First-principles data

## Mg-ended KMgF3(001) (cubic perovskite structure) with a Co(0001) overlayer
r²SCAN+rVV10 results
metal–substrate distance: 2.47 angstrom

## a-ErTaO4/4H-SiC interface
DFT-r2SCAN results
remark: a learned potential made the glass
density ρ of the insulating film: 8.09 g/cc
electronic dielectric constant of the gate insulator: 3.87

## Fm-3m Na2O(110) on F-43m ZnS(110)
r²SCAN+rVV10 with HSE06 band edges results
valence band step from the substrate to the film: -1.32 eV
conduction band step from the substrate to the film: -1.13 eV

## GaAs0.5P0.25Sb0.25/InP on InP(001)
HSE06 with spin–orbit coupling results
conduction band step from the first layer to the second layer: -0.0734 eV
valence band step from the second layer to the first layer: 0.733 eV
calculated energy gap of the first layer: 0.724 eV
calculated energy gap of the second layer: 1.38 eV

## hexagonal BN(0001) on a tetragonal Rb2CaH4(001) substrate
r²SCAN+rVV10 results
interfacial work of separation: 0.240 J/m2
shortest interfacial contact distance: 3.21 angstrom
dipole-induced potential shift at the interface: 0.0313 eV

## Fm-3m Au(100) on P63/mmc YSF(10-10)
r²SCAN+rVV10 with HSE06 band edges results
remark: this method failed a lab check: a barrier's change between two metals on one substrate
Schottky barrier Φn: 1.36 eV
Schottky barrier Φp: 2.18 eV

## NaCl-type TmN(100) on top of orthorhombic GaO2H(100)
r²SCAN+rVV10 with HSE06 band edges results
remark: 4f levels left out
valence band step from the substrate to the film: 4.21 eV
conduction band step from the substrate to the film: -0.377 eV

## rhombohedral Bi(01-12) on a cubic YN(100) substrate
r²SCAN+rVV10 results
shortest interfacial contact distance: 2.98 angstrom
dipole-induced potential shift at the interface: 0.979 eV

## AlCdAgTe3 in #122, (110) slab
DFT-r2SCAN results
valence band maximum below the vacuum level: 5.6 eV

## cubic Cu3Au(111)/orthorhombic Sr2Si(100) Schottky contact
r²SCAN+rVV10 with HSE06 band edges results
remark: this method failed a lab check: a barrier's change between two metals on one substrate
Schottky barrier Φn: 0.0236 eV
Schottky barrier Φp: 0.768 eV

## InP/In0.875Al0.125P on InP(001)
HSE06 with spin–orbit coupling results
conduction band step from the first layer to the second layer: 0.167 eV
valence band step from the second layer to the first layer: 0.0215 eV
calculated energy gap of the first layer: 1.38 eV
calculated energy gap of the second layer: 1.57 eV

## orthorhombic KAuO2(010) on a cubic ZnGa2O4(100) substrate
r²SCAN+rVV10 results
shortest interfacial contact distance: 2.00 angstrom
dipole-induced potential shift at the interface: -3.42 eV